First-principles data

Ba2YS3 (space group P-3m1) was studied in HSE06, where its calculated bandgap equals 0.0 eV. Within PBEsol+DMFT, rhombohedral GaRuSr₂ (space group R3m, rhombohedral) (+1.5% (0001) biaxial strain, out-of-plane dimension fixed) is found to have a calculated bandgap of 0.0 eV. rhombohedral ordered Mg₀.₂Zn₀.₈S (space group R3m, rhombohedral) (at the lattice parameters of MgCd₄S₅) was studied in B1WC, where its calculated bandgap equals 2.4 eV. rhombohedral CCdN₂ (space group R3̄m, rhombohedral) was studied in M05-2X, where its calculated bandgap equals 6.3 eV.